First-principles data

LiZn2ScO4 (I-42m)
functional: r2SCAN+D3(BJ)
volume per atom: 11.8 Å^3/atom

Sr$_2$Cr$_3$As$_2$O$_2$ (I-4m2)
functional: r²SCAN
volume per atom: 17.0 Å^3/atom

Zn$_3$WN$_4$ (I-42m), -2% biaxial strain in the (100) plane
functional: LDA
volume per atom: 11.5 Å^3/atom

In$_3$BN$_3$P (P3m1)
functional: PBEsol+D3(BJ)-ATM
volume per atom: 14.4 Å^3/atom